DFT results

Formula & Space group & Method & States at the Fermi level [per eV per atom] \\
\hline
Au$_{3}$Cu$_{2}$Sr & P6/mmm & r²SCAN & 0.45 \\
IrNiB & F$\bar{4}$3m & r²SCAN & 0.59 \\
Tc$_{2}$GdP$_{2}$ & I4/mmm & r²SCAN & 0.55 \\
UAm2N4 & Pbam & r²SCAN & 0.96 \\
ordered La$_{2}$AsSe$_{0.5}$S$_{0.5}$ & Imma & r2SCAN+rVV10 & 0.39 \\
BaIrIn4 & Pmma & r²SCAN & 0.29 \\
InLa$_{3}$ & I4/mmm & r²SCAN & 1.29 \\
FeLaN$_{3}$ & P$\bar{1}$ & r²SCAN & 0.074 \\
TiNiIr & P63/mmc & r²SCAN & 0.60 \\
Mo3N2 & R-3m & r²SCAN & 0.51 \\